DFT results

crystal & system & theory & result \\
\hline
saddle point for the gas-phase GaF$_3$ + H → GaF$_2$ + HF abstraction reaction & via the spin-doublet route & ωB97X-D3(BJ) & distance between the Ga and F atoms of the bond being broken 1.93 angstrom; Mayer bond order of the scissile gallium–fluorine bond 0.59; length of the developing hydrogen–fluorine bond 1.31 angstrom; Mayer bond order (MBO) of the H–F bond being formed 0.34 \\
gas-phase GaF$_3$ + SiH$_3$ abstraction product complex before separation into GaF$_2$ and SiH$_3$F & calculated as a doublet & ωB97X-D3(BJ) & r_Ga–F (bond cleaved in the reaction) 2.21 angstrom; Ga-F MBO (bond broken on reaction) 0.20; r_Si–F (bond formed during the reaction) 1.66 angstrom; Mayer bond order (MBO) of the Si–F bond created during the reaction 0.87 \\
saddle point for the gas-phase GaF$_3$ + SiH$_2$Cl$_2$ → GaHF$_2$ + SiHCl$_2$F ligand-exchange reaction & singlet PES & ωB97X-D3(BJ) & distance between the Ga and F atoms of the bond being broken 1.90 angstrom; Mayer bond order of the scissile gallium–fluorine bond 0.53; distance between the Si and H atoms of the bond being broken 1.69 angstrom; Mayer bond order of the scissile silicon–hydrogen bond 0.50; length of the developing gallium–hydrogen bond 1.68 angstrom; Mayer bond order (MBO) of the Ga–H bond being formed 0.45 \\
gaseous GaF3(NMe3) & - & PBE0-D3(BJ) & d_Ga-F (central atom-ligand bond) 1.754 angstrom; d_Ga-N (central atom-ligand bond) 2.030 angstrom; IAO charge on the central Ga 1.43 e; atoms-in-molecules (AIM) charge of the central Ga atom 2.04 e \\